First-principles data

We ran HSE12 on ZrSc2Pt3Zn3 (space group Amm2) and found that its calculated band gap is 0.00 eV.